Relaxed structures from a DFT study of a Ga dangling bond (backed by three As) near the interface of HfO2 on GaAs(110)

They can include metastable forms and reference structures, such as a clean host or a free molecule. Learned potentials proposed many of the starting structures, and made any amorphous part.

A reaction's end (As48Ga48H4Hf39O78, charge +1, net moment 1 μB), relaxed in r2SCAN:
217
Lattice="11.3358 0 0 0 12.0234 0 -0.0142 0.5917 27.5038" pbc="T T T"
As 7.046 0.113 0
Ga 8.207 2.269 0.118
As 1.252 0.108 0.305
As 6.896 4.372 0.292
Ga 2.833 2.05 0.437
As 1.321 4.04 0.434
Ga 8.691 10.378 0.49
Ga 8.496 6.167 0.632
Ga 2.659 10.154 0.579
As 1.293 8.081 0.72
As 7.336 8.324 0.653
Ga 2.624 6.027 0.804
Ga 5.844 0.188 2.203
As 9.816 2.178 2.199
Ga 0.02 0.232 2.404
As 4.299 2.121 2.417
Ga 5.657 4.176 2.418
As 4.31 10.243 2.377
Ga 11.305 4.089 2.459
As 4.319 6.21 2.505
Ga 5.698 8.242 2.504
As 9.949 6.143 2.562
As 9.964 10.254 2.559
Ga 11.253 8.202 2.699
Ga 8.515 2.159 4.304
As 1.435 0.214 4.429
As 7.081 0.171 4.356
Ga 2.918 2.162 4.442
As 1.465 4.155 4.408
As 7.082 4.15 4.423
Ga 2.868 10.241 4.406
Ga 2.856 6.189 4.486
Ga 8.474 6.158 4.504
As 7.108 8.2 4.496
Ga 8.5 10.224 4.505
As 1.469 8.21 4.556
As 9.931 2.182 6.338
Ga 5.689 0.173 6.374
Ga 0.03 4.177 6.392
Ga 5.684 4.172 6.442
As 4.257 10.208 6.436
Ga 0.023 0.19 6.451
As 4.278 2.169 6.472
As 4.285 6.187 6.483
As 9.941 6.183 6.465
Ga 0.02 8.196 6.53
Ga 5.677 8.207 6.472
As 9.949 10.202 6.491
Ga 8.515 2.182 8.345
As 1.471 4.195 8.375
As 7.096 4.18 8.448
Ga 2.84 10.214 8.449
As 7.116 12.182 8.375
Ga 2.844 2.167 8.459
Ga 2.876 6.198 8.489
Ga 8.514 6.187 8.454
As 1.451 8.187 8.518
As 7.101 8.203 8.471
Ga 8.546 10.188 8.498
As 1.415 12.203 8.493
As 10.005 2.21 10.306
Ga 5.664 12.2 10.342
Ga 0.079 4.207 10.352
Ga 5.642 4.186 10.435
As 9.936 6.169 10.448
As 4.247 2.166 10.473
As 4.269 6.21 10.522
Ga 0.048 8.141 10.528
Ga 5.659 8.231 10.454
As 4.208 10.213 10.486
As 9.993 10.162 10.517
Ga 0.031 12.203 10.544
Ga 8.558 2.324 12.222
As 7.345 12.213 12.169
As 1.516 4.161 12.332
As 7.039 4.196 12.436
Ga 8.406 6.213 12.359
Ga 2.902 2.124 12.54
As 7.041 8.227 12.468
Ga 8.595 10.113 12.523
Ga 2.705 10.171 12.476
Ga 2.972 6.129 12.633
As 1.436 8.088 12.582
As 1.369 12.22 12.658
H 5.278 10.703 13.505
Ga 5.943 0.507 14.01
As 10.025 2.347 14.21
Ga -0.002 4.503 14.162
As 9.668 6.234 14.42
Ga 11.164 8.186 14.435
As 4.182 10.135 14.424
Ga 5.717 4.181 14.529
As 4.285 2.111 14.599
Ga 5.732 8.085 14.582
Ga 11.12 12.236 14.646
As 9.793 10.199 14.695
As 4.26 6.119 14.772
H 8.954 2.414 15.279
O 1.18 5.064 15.429
O 6.467 11.689 15.573
O 7.022 4.133 15.955
O 0.395 8.021 16.325
O 0.082 0.728 16.519
Hf 4.377 11.944 16.628
Hf 8.32 5.636 16.746
Hf 1.546 6.253 16.851
O 8.631 7.923 17.208
O 9.047 3.832 17.324
Hf 10.234 9.075 17.342
O 6.515 6.323 17.42
O 2.748 10.747 17.431
Hf 7.247 11.635 17.395
O 3.083 1.195 17.477
O 5.852 1.208 17.454
Hf 6.924 2.888 17.632
O 3.229 7.5 17.617
O 8.514 1.328 17.669
Hf 10.387 2.352 17.667
O 2.871 4.932 17.745
O 5.386 10.515 17.744
O 5.081 3.794 17.842
O 8.985 10.681 17.822
O 0.193 5.52 18.038
Hf 4.629 5.95 18.023
Hf 1.291 12.188 18.062
O 1.077 2.469 18.21
Hf 3.204 3.027 18.402
Hf 3.707 9.297 18.481
O 8.701 5.976 18.748
O 0.084 10.416 18.667
Hf 7.406 7.592 18.94
O 10.798 0.931 19.131
O 10.622 7.944 19.052
O 5.267 7.777 19.23
O 7.236 11.803 19.478
Hf 9.316 11.699 19.632
O 7.153 3.229 19.664
O 10.41 3.456 19.681
Hf 10.534 5.941 19.651
O 2.16 9.076 19.858
O 7.702 9.299 19.885
O 1.928 0.673 19.986
O 4.345 2.148 20.039
O 4.927 5.238 19.98
O 2.249 3.744 20.068
O 4.21 10.379 20.21
Hf 0.168 9.152 20.377
Hf 0.715 2.408 20.454
Hf 6.277 10.486 20.666
O 7.242 6.839 20.835
Hf 8.772 3.398 20.945
O 8.921 1.25 20.984
Hf 5.527 3.457 20.981
O 0.668 6.395 21.032
O 10.143 10.599 21.091
Hf 3.489 0.594 21.247
O 9.4 5.289 21.23
Hf 5.253 6.791 21.282
O 3.283 7.07 21.448
Hf 2.254 5.169 21.566
O 5.424 12.112 21.62
O 10.044 8.039 21.688
Hf 3.126 9.167 21.746
O 5.292 8.83 21.879
O 0.153 1.281 22.097
O 0.873 3.701 22.119
O 7.213 4.345 22.125
O 4.107 4.295 22.244
O 1.142 8.918 22.232
O 7.541 10.866 22.341
O 2.886 1.879 22.579
Hf 8.173 6.269 22.59
O 3.055 11.063 22.571
O 5.925 2.321 22.715
Hf 9.197 9.575 22.75
Hf 9.656 0.893 22.885
O 9.316 2.993 22.864
Hf 0.197 7.25 23.076
O 5.867 6.508 23.194
O 7.739 8.272 23.345
O 1.77 5.89 23.385
Hf 6.252 12.279 23.419
O 9.988 6.051 23.621
Hf 0.93 2.425 23.759
O 10.028 11.141 23.81
Hf 5.797 8.65 23.925
O 3.532 8.813 23.938
Hf 4.217 3.049 23.968
Hf 7.594 3.189 24.026
O 7.904 1.142 24.064
O 10.257 8.599 24.189
O 5.532 10.605 24.304
O 4.581 0.962 24.494
O 7.805 5.332 24.493
O 10.702 1.45 24.627
Hf 3.403 11.391 24.566
O 1.713 12.453 24.668
O 2.418 3.219 24.84
O 4.002 5.047 24.791
O 0.175 4.224 24.9
O 5.913 3.533 25.025
Hf 5.811 5.685 25.219
O 0.884 7.277 25.173
Hf 2.028 5.256 25.299
O 0.963 9.879 25.331
Hf 9.811 5.093 25.389
Hf 11.302 11.673 25.411
O 5.679 7.626 25.576
Hf 2.555 8.539 25.672
O 8.81 3.376 25.792
Hf 10.734 8.579 26.099
O 3.42 10.316 26.314
O 3.114 6.77 26.428
O 9.738 6.791 26.573
O 10.012 10.432 26.61
H 3.879 2.626 26.79
H 6.416 8.895 26.966

A reaction's end (As48Ga48H4Hf39O78, charge +1, net moment 1 μB), relaxed in r2SCAN:
217
Lattice="11.3358 0 0 0 12.0234 0 -0.0142 0.5917 27.5038" pbc="T T T"
Ga 8.201 2.27 0.1
As 1.247 0.111 0.305
As 6.893 4.373 0.288
Ga 2.828 2.049 0.435
As 1.323 4.04 0.437
Ga 8.688 10.374 0.478
Ga 8.497 6.163 0.626
Ga 2.653 10.152 0.573
As 1.288 8.081 0.722
As 7.332 8.319 0.65
Ga 2.622 6.029 0.798
Ga 5.844 0.187 2.193
As 9.811 2.181 2.195
Ga 0.016 0.232 2.401
As 4.296 2.123 2.417
Ga 5.659 4.175 2.41
As 4.307 10.245 2.37
Ga 11.306 4.088 2.454
As 4.318 6.212 2.502
Ga 5.699 8.243 2.499
As 9.948 6.144 2.561
As 9.958 10.256 2.554
Ga 11.251 8.202 2.696
As 7.078 0.177 4.347
Ga 8.517 2.159 4.3
As 1.431 0.22 4.428
Ga 2.919 2.164 4.44
As 1.463 4.161 4.407
As 7.078 4.157 4.421
Ga 2.87 10.242 4.398
Ga 2.859 6.19 4.482
Ga 8.475 6.158 4.502
As 7.104 8.204 4.495
Ga 8.499 10.224 4.502
As 1.466 8.216 4.555
As 9.928 2.192 6.337
Ga 5.694 0.176 6.369
Ga 0.033 4.179 6.393
Ga 5.688 4.171 6.444
As 4.254 10.218 6.429
Ga 0.026 0.192 6.452
As 4.274 2.177 6.472
As 4.278 6.194 6.486
As 9.938 6.189 6.465
Ga 0.021 8.195 6.53
Ga 5.678 8.208 6.475
As 9.946 10.21 6.487
Ga 8.525 2.183 8.355
As 1.46 4.198 8.382
As 7.095 4.19 8.45
Ga 2.845 10.214 8.448
As 7.118 12.195 8.362
As 1.412 0.192 8.492
Ga 2.853 2.169 8.471
Ga 2.876 6.192 8.5
Ga 8.518 6.191 8.462
As 1.445 8.196 8.519
As 7.1 8.213 8.471
Ga 8.552 10.191 8.503
As 9.981 2.213 10.335
Ga 5.686 12.191 10.346
Ga 0.074 4.201 10.371
Ga 5.641 4.176 10.445
As 4.245 2.162 10.481
As 4.269 6.218 10.523
As 9.934 6.181 10.455
Ga 0.059 8.143 10.544
Ga 5.662 8.236 10.459
As 4.207 10.225 10.47
As 9.997 10.175 10.513
Ga 0.037 12.21 10.554
As 7.285 12.193 12.206
Ga 8.51 2.279 12.262
As 1.531 4.177 12.331
As 7.037 4.199 12.437
Ga 8.396 6.214 12.369
As 7.035 8.239 12.459
Ga 8.581 10.125 12.516
Ga 2.749 10.207 12.501
Ga 2.919 2.132 12.589
As 1.459 8.12 12.576
As 1.374 12.236 12.649
Ga 2.985 6.143 12.659
Ga 5.684 12.087 13.941
As 10.027 2.347 14.205
Ga 0.002 4.506 14.156
As 9.675 6.242 14.414
Ga 11.181 8.192 14.429
As 4.167 10.225 14.412
Ga 5.708 4.158 14.533
Ga 5.662 8.242 14.517
As 4.362 2.066 14.556
Ga 11.125 12.234 14.643
As 4.317 6.184 14.743
As 9.801 10.197 14.679
H 8.978 2.406 15.295
O 1.187 5.094 15.407
O 6.498 11.686 15.595
H 6.612 8.476 15.73
O 7.026 4.132 15.954
O 0.402 8.031 16.317
O 0.079 0.729 16.515
Hf 4.371 11.938 16.63
Hf 8.329 5.631 16.747
Hf 1.557 6.266 16.843
O 8.662 7.898 17.215
O 9.059 3.832 17.316
Hf 10.241 9.072 17.345
O 6.526 6.308 17.431
Hf 7.24 11.627 17.389
O 3.078 1.205 17.461
O 5.851 1.205 17.468
O 2.735 10.763 17.482
Hf 6.923 2.878 17.623
O 3.233 7.498 17.625
O 8.526 1.325 17.684
Hf 10.386 2.347 17.66
O 2.882 4.929 17.716
O 5.088 3.794 17.846
O 5.375 10.521 17.777
O 8.983 10.668 17.813
O 0.206 5.53 18.03
Hf 4.635 5.95 18.019
Hf 1.294 12.2 18.063
O 1.079 2.475 18.206
Hf 3.207 3.03 18.389
Hf 3.704 9.303 18.482
O 0.068 10.428 18.681
O 8.709 5.964 18.754
Hf 7.415 7.584 18.938
O 10.807 0.943 19.137
O 10.636 7.943 19.055
O 5.274 7.771 19.234
O 7.251 11.804 19.492
Hf 10.544 5.934 19.646
Hf 9.326 11.7 19.613
O 7.155 3.23 19.659
O 10.417 3.471 19.679
O 2.154 9.074 19.865
O 7.7 9.291 19.885
O 1.932 0.683 19.987
O 4.342 2.149 20.04
O 4.917 5.237 19.982
O 2.25 3.756 20.057
O 4.202 10.377 20.221
Hf 0.719 2.415 20.447
Hf 0.166 9.159 20.38
Hf 6.278 10.489 20.652
O 7.246 6.832 20.833
Hf 8.774 3.399 20.936
O 8.931 1.257 20.979
Hf 5.528 3.457 20.971
O 0.669 6.392 21.039
O 10.134 10.607 21.094
Hf 3.491 0.592 21.245
O 9.407 5.29 21.233
Hf 5.256 6.798 21.272
O 3.285 7.071 21.452
Hf 2.263 5.169 21.562
O 5.425 12.113 21.618
O 10.044 8.042 21.687
Hf 3.125 9.168 21.746
O 5.292 8.83 21.88
O 0.161 1.284 22.094
O 0.886 3.702 22.12
O 7.216 4.343 22.121
O 4.107 4.288 22.245
O 1.14 8.923 22.239
O 7.533 10.858 22.344
O 2.891 1.873 22.586
Hf 8.178 6.266 22.584
O 3.055 11.064 22.576
O 5.93 2.32 22.713
Hf 9.194 9.578 22.745
Hf 9.662 0.897 22.872
O 9.319 2.995 22.861
Hf 0.199 7.25 23.068
O 5.868 6.507 23.189
O 7.742 8.268 23.343
O 1.775 5.894 23.385
Hf 6.257 12.275 23.413
O 9.992 6.053 23.622
Hf 0.939 2.422 23.755
O 10.029 11.143 23.807
Hf 5.803 8.654 23.919
O 3.533 8.814 23.94
Hf 4.22 3.047 23.964
Hf 7.591 3.186 24.011
O 7.908 1.141 24.058
O 10.252 8.601 24.188
O 5.534 10.606 24.31
O 4.588 0.963 24.497
O 7.809 5.327 24.487
O 10.706 1.452 24.623
Hf 3.41 11.394 24.565
O 1.714 12.449 24.676
O 2.423 3.217 24.844
O 4.002 5.049 24.788
O 0.179 4.224 24.902
O 5.915 3.536 25.023
Hf 5.814 5.688 25.2
O 0.881 7.278 25.174
Hf 2.029 5.256 25.291
O 0.958 9.877 25.336
Hf 9.812 5.09 25.382
Hf 11.298 11.674 25.402
O 5.684 7.627 25.572
Hf 2.554 8.54 25.663
O 8.81 3.374 25.792
Hf 10.731 8.577 26.089
O 3.415 10.316 26.317
O 3.111 6.774 26.429
O 9.736 6.785 26.574
O 10.006 10.433 26.608
H 3.881 2.621 26.798
H 6.41 8.876 26.964
As 7.028 0.705 27.497

A reaction's end (As48Ga48H4Hf39O78, charge +1, net moment 1 μB), relaxed in r2SCAN:
217
Lattice="11.3358 0 0 0 12.0234 0 -0.0142 0.5917 27.5038" pbc="T T T"
Ga 8.206 2.271 0.112
As 1.253 0.111 0.305
As 6.897 4.375 0.291
Ga 2.835 2.05 0.433
As 1.327 4.041 0.436
Ga 8.691 10.38 0.487
Ga 8.498 6.168 0.632
Ga 2.657 10.156 0.578
As 1.293 8.082 0.723
As 7.338 8.324 0.652
Ga 2.625 6.03 0.804
Ga 5.846 0.188 2.194
As 9.818 2.178 2.194
Ga 0.021 0.233 2.4
As 4.302 2.12 2.413
Ga 5.658 4.177 2.411
As 4.313 10.243 2.37
Ga 11.308 4.088 2.455
As 4.322 6.21 2.502
Ga 5.7 8.242 2.498
As 9.954 6.142 2.56
As 9.966 10.254 2.555
Ga 11.254 8.203 2.697
As 7.087 0.169 4.343
Ga 8.515 2.159 4.294
As 1.438 0.213 4.423
Ga 2.922 2.161 4.435
As 7.084 4.15 4.414
As 1.47 4.155 4.403
Ga 2.873 10.24 4.395
Ga 2.859 6.189 4.481
Ga 8.475 6.156 4.495
As 7.111 8.199 4.49
Ga 8.503 10.223 4.498
As 1.472 8.21 4.553
As 9.933 2.185 6.327
Ga 0.022 0.196 6.437
Ga 5.699 0.17 6.357
Ga 0.035 4.175 6.384
Ga 5.686 4.168 6.428
As 4.262 10.208 6.423
As 4.287 2.162 6.462
As 4.289 6.184 6.479
As 9.945 6.183 6.457
Ga 0.022 8.196 6.523
Ga 5.679 8.205 6.463
As 9.954 10.203 6.482
Ga 8.531 2.173 8.34
As 1.492 4.18 8.356
As 7.102 4.167 8.433
Ga 8.5 6.175 8.431
Ga 2.824 10.228 8.417
As 7.124 12.184 8.357
As 1.407 0.19 8.477
Ga 2.867 2.156 8.453
Ga 2.883 6.193 8.487
As 1.459 8.184 8.507
As 7.11 8.207 8.466
Ga 8.555 10.193 8.487
As 9.99 2.191 10.324
Ga 0.122 4.15 10.338
Ga 5.683 12.21 10.325
Ga 5.643 4.184 10.404
As 10.014 6.151 10.373
Ga 5.59 8.28 10.382
As 4.174 10.262 10.447
As 4.246 2.167 10.479
As 4.278 6.215 10.524
Ga 0.099 8.158 10.544
As 10.013 10.152 10.5
Ga 0.045 12.202 10.543
Ga 8.526 2.246 12.248
As 7.272 12.199 12.207
As 1.535 4.166 12.333
Ga 8.707 5.784 12.345
H 7.623 7.237 12.285
As 7.003 4.12 12.439
As 6.824 8.541 12.496
Ga 2.756 10.221 12.501
Ga 8.636 10.206 12.505
Ga 2.925 2.131 12.584
Ga 2.989 6.138 12.647
As 1.489 8.118 12.582
As 1.375 12.238 12.653
Ga 5.695 12.115 13.961
As 10.025 2.348 14.211
Ga 0.026 4.487 14.175
As 9.702 6.263 14.438
Ga 11.212 8.232 14.421
As 4.165 10.25 14.44
As 4.344 2.063 14.575
Ga 5.694 4.148 14.566
Ga 5.627 8.229 14.67
As 9.809 10.209 14.687
Ga 11.141 12.247 14.652
As 4.284 6.143 14.77
H 8.971 2.416 15.296
O 1.195 5.068 15.435
O 6.522 11.69 15.6
O 7.024 4.138 15.963
O 0.386 8.027 16.317
O 0.077 0.738 16.525
Hf 4.361 11.951 16.647
Hf 8.314 5.642 16.754
Hf 1.552 6.266 16.857
O 8.633 7.913 17.201
O 9.053 3.842 17.322
O 6.511 6.328 17.424
Hf 10.227 9.077 17.351
Hf 7.235 11.636 17.402
O 3.069 1.211 17.479
O 5.845 1.212 17.475
O 2.731 10.77 17.494
Hf 6.919 2.884 17.638
O 3.224 7.504 17.63
O 8.52 1.335 17.7
Hf 10.381 2.358 17.675
O 2.87 4.94 17.748
O 5.08 3.802 17.847
O 5.373 10.523 17.775
O 8.979 10.677 17.82
O 0.193 5.539 18.037
Hf 4.626 5.955 18.034
Hf 1.285 12.203 18.077
O 1.072 2.483 18.219
Hf 3.201 3.035 18.404
Hf 3.7 9.307 18.491
O 0.066 10.426 18.682
O 8.695 5.975 18.753
Hf 7.402 7.593 18.948
O 10.801 0.944 19.146
O 10.614 7.95 19.057
O 5.266 7.774 19.24
O 7.243 11.81 19.505
Hf 9.317 11.706 19.627
O 7.149 3.235 19.669
O 10.409 3.474 19.686
Hf 10.532 5.942 19.655
O 2.149 9.077 19.87
O 7.695 9.299 19.887
O 1.925 0.686 19.998
O 4.34 2.153 20.046
O 4.92 5.24 19.988
O 2.247 3.754 20.072
O 4.201 10.378 20.227
Hf 0.159 9.159 20.385
Hf 0.713 2.419 20.459
Hf 6.273 10.492 20.668
O 7.239 6.841 20.84
Hf 8.768 3.403 20.949
O 8.926 1.261 20.99
Hf 5.523 3.459 20.986
O 0.663 6.399 21.038
O 10.132 10.608 21.099
O 9.397 5.296 21.236
Hf 3.485 0.599 21.256
Hf 5.249 6.796 21.288
O 3.279 7.074 21.454
Hf 2.254 5.175 21.57
O 5.419 12.116 21.628
O 10.039 8.045 21.693
Hf 3.12 9.172 21.753
O 5.288 8.831 21.887
O 0.155 1.288 22.104
O 0.874 3.708 22.127
O 7.21 4.348 22.13
O 1.135 8.925 22.242
O 4.104 4.298 22.252
O 7.531 10.863 22.353
O 2.886 1.883 22.59
Hf 8.171 6.273 22.595
O 3.049 11.068 22.581
O 5.923 2.325 22.722
Hf 9.192 9.582 22.755
Hf 9.657 0.901 22.886
O 9.315 3 22.87
Hf 0.194 7.256 23.078
O 5.867 6.51 23.2
O 1.769 5.898 23.389
O 7.738 8.274 23.352
Hf 6.251 12.28 23.424
O 9.986 6.056 23.625
Hf 0.93 2.43 23.765
O 10.026 11.147 23.814
Hf 5.796 8.657 23.929
O 3.53 8.815 23.942
Hf 4.215 3.053 23.975
Hf 7.59 3.192 24.026
O 7.903 1.145 24.066
O 10.252 8.604 24.195
O 5.528 10.61 24.314
O 4.581 0.967 24.503
O 7.804 5.334 24.497
O 10.701 1.456 24.633
Hf 3.402 11.398 24.572
O 1.711 12.459 24.677
O 2.417 3.224 24.848
O 3.999 5.051 24.795
O 0.174 4.229 24.905
O 5.912 3.538 25.031
Hf 5.81 5.691 25.218
O 0.881 7.282 25.178
Hf 2.026 5.261 25.3
O 0.961 9.883 25.336
Hf 9.808 5.096 25.39
Hf 11.3 11.678 25.412
O 5.676 7.631 25.58
Hf 2.554 8.543 25.672
O 8.809 3.377 25.795
Hf 10.732 8.582 26.1
O 3.418 10.318 26.318
O 3.112 6.775 26.431
O 9.738 6.791 26.577
O 10.01 10.436 26.614
H 3.883 2.623 26.79
H 6.418 8.888 26.964
As 7.033 0.706 27.498

A reaction's end (As48Ga48H4Hf39O78, charge +1, net moment 1 μB), relaxed in HSE06:
217
Lattice="11.3358 0 0 0 12.0234 0 -0.0142 0.5917 27.5038" pbc="T T T"
As 7.045 0.109 -0.003
Ga 8.202 2.268 0.099
As 1.246 0.105 0.306
As 6.897 4.371 0.287
Ga 2.829 2.041 0.434
As 1.329 4.034 0.441
Ga 8.693 10.369 0.47
Ga 8.504 6.159 0.628
As 7.334 8.313 0.649
Ga 2.654 10.15 0.57
As 1.289 8.075 0.725
Ga 2.627 6.024 0.796
Ga 5.847 0.185 2.193
As 9.81 2.179 2.19
Ga 0.014 0.23 2.4
As 4.299 2.118 2.416
Ga 5.659 4.172 2.407
As 4.308 10.244 2.37
Ga 11.308 4.084 2.454
As 4.322 6.211 2.502
Ga 5.701 8.242 2.497
As 9.953 6.139 2.563
As 9.957 10.253 2.552
Ga 11.251 8.201 2.7
As 7.08 0.176 4.346
Ga 8.519 2.158 4.296
As 1.431 0.218 4.426
Ga 2.921 2.162 4.439
As 1.466 4.158 4.406
As 7.078 4.154 4.42
Ga 2.872 10.242 4.396
Ga 2.86 6.187 4.479
Ga 8.475 6.156 4.5
As 7.105 8.203 4.494
Ga 8.5 10.223 4.502
As 1.47 8.215 4.556
As 9.929 2.192 6.335
Ga 5.695 0.175 6.368
Ga 0.035 4.178 6.391
Ga 5.69 4.17 6.443
As 4.255 10.217 6.428
Ga 0.027 0.191 6.452
As 4.275 2.176 6.472
As 4.28 6.194 6.484
As 9.94 6.188 6.464
Ga 0.023 8.194 6.529
Ga 5.679 8.208 6.473
As 9.948 10.21 6.487
Ga 8.527 2.182 8.353
As 1.462 4.198 8.38
Ga 2.847 10.214 8.447
As 7.121 12.194 8.36
As 1.411 0.192 8.493
Ga 2.855 2.168 8.472
As 7.096 4.19 8.451
Ga 2.878 6.192 8.499
Ga 8.52 6.19 8.46
As 1.447 8.197 8.518
As 7.102 8.213 8.469
Ga 8.554 10.19 8.504
As 9.984 2.214 10.332
Ga 5.688 12.189 10.345
Ga 0.077 4.202 10.37
Ga 5.641 4.175 10.445
As 4.247 2.161 10.482
As 4.27 6.22 10.522
As 9.936 6.181 10.454
Ga 0.062 8.141 10.545
Ga 5.663 8.237 10.456
As 4.207 10.227 10.471
As 10 10.175 10.512
Ga 0.038 12.21 10.557
As 7.297 12.191 12.198
Ga 8.512 2.282 12.258
As 1.537 4.177 12.328
As 7.036 4.2 12.439
Ga 8.396 6.214 12.367
As 7.035 8.239 12.456
Ga 8.586 10.12 12.518
Ga 2.749 10.208 12.502
Ga 2.922 2.129 12.589
As 1.461 8.12 12.575
Ga 2.989 6.143 12.657
As 1.373 12.238 12.653
Ga 5.698 12.082 13.937
As 10.031 2.357 14.199
Ga 0.011 4.513 14.155
As 9.679 6.247 14.41
Ga 11.188 8.195 14.434
As 4.175 10.228 14.408
As 4.372 2.057 14.548
Ga 5.709 4.156 14.54
Ga 5.662 8.24 14.515
Ga 11.126 12.244 14.646
As 4.314 6.183 14.742
As 9.808 10.202 14.676
H 8.989 2.423 15.296
O 1.179 5.095 15.418
O 6.484 11.687 15.605
H 6.622 8.464 15.727
O 7.02 4.131 15.964
O 0.4 8.036 16.318
O 0.078 0.744 16.515
Hf 4.369 11.947 16.628
Hf 8.326 5.628 16.748
Hf 1.563 6.271 16.844
O 8.658 7.893 17.215
O 9.05 3.826 17.318
Hf 10.233 9.07 17.347
O 6.527 6.305 17.439
Hf 7.23 11.622 17.396
O 3.074 1.217 17.455
O 5.853 1.204 17.471
O 2.736 10.777 17.484
Hf 6.92 2.876 17.633
O 3.236 7.5 17.63
O 8.527 1.322 17.697
Hf 10.383 2.348 17.665
O 2.888 4.932 17.712
O 5.366 10.526 17.773
O 8.975 10.665 17.812
O 5.088 3.794 17.861
O 0.22 5.551 18.045
Hf 4.636 5.949 18.023
Hf 1.296 12.216 18.064
O 1.077 2.476 18.211
Hf 3.202 3.036 18.393
Hf 3.699 9.311 18.481
O 8.714 5.963 18.748
O 0.055 10.436 18.681
Hf 7.415 7.576 18.936
O 10.814 0.949 19.135
O 10.631 7.951 19.061
O 5.272 7.761 19.234
O 7.256 11.795 19.494
Hf 9.328 11.709 19.604
O 7.151 3.226 19.668
O 10.415 3.472 19.68
Hf 10.544 5.941 19.65
O 2.151 9.089 19.867
O 7.676 9.283 19.878
O 1.936 0.694 19.986
O 4.334 2.156 20.047
O 4.909 5.239 19.991
O 2.243 3.764 20.055
O 4.208 10.366 20.219
Hf 0.718 2.421 20.445
Hf 0.16 9.17 20.381
Hf 6.277 10.487 20.657
O 7.242 6.827 20.831
Hf 8.772 3.401 20.937
O 8.939 1.259 20.979
Hf 5.522 3.461 20.977
O 0.665 6.382 21.049
O 10.121 10.609 21.089
Hf 3.491 0.599 21.249
O 9.398 5.292 21.23
Hf 5.254 6.809 21.264
O 3.285 7.073 21.454
Hf 2.264 5.167 21.571
O 5.422 12.114 21.615
O 10.053 8.054 21.685
Hf 3.119 9.169 21.746
O 5.283 8.832 21.885
O 0.161 1.291 22.092
O 0.898 3.695 22.123
O 7.213 4.335 22.12
O 1.138 8.921 22.233
O 4.103 4.279 22.252
O 7.523 10.85 22.348
O 2.891 1.869 22.597
Hf 8.168 6.262 22.585
O 3.055 11.067 22.566
O 5.925 2.321 22.72
Hf 9.193 9.58 22.745
Hf 9.665 0.905 22.875
O 9.309 2.994 22.86
Hf 0.193 7.25 23.064
O 5.87 6.512 23.184
O 7.741 8.268 23.338
O 1.772 5.9 23.386
Hf 6.254 12.275 23.409
O 9.98 6.061 23.622
Hf 0.952 2.41 23.751
O 10.024 11.148 23.802
Hf 5.804 8.654 23.916
O 7.905 1.14 24.049
Hf 4.219 3.04 23.971
Hf 7.587 3.184 24.013
O 3.528 8.844 23.95
O 10.25 8.603 24.185
O 5.535 10.607 24.309
O 4.588 0.953 24.491
O 7.805 5.32 24.482
O 10.716 1.447 24.617
Hf 3.416 11.378 24.558
O 1.715 12.432 24.675
O 2.42 3.219 24.846
O 3.999 5.043 24.79
O 0.179 4.233 24.905
O 5.914 3.541 25.021
Hf 5.808 5.686 25.193
O 0.876 7.281 25.172
Hf 2.024 5.253 25.288
O 0.95 9.87 25.345
Hf 9.809 5.091 25.376
Hf 11.299 11.668 25.398
O 5.689 7.624 25.563
Hf 2.543 8.54 25.67
O 8.808 3.378 25.793
Hf 10.728 8.572 26.085
O 3.407 10.314 26.316
O 3.102 6.772 26.425
O 9.734 6.781 26.573
O 10.004 10.43 26.604
H 3.889 2.607 26.797
H 6.419 8.845 26.959
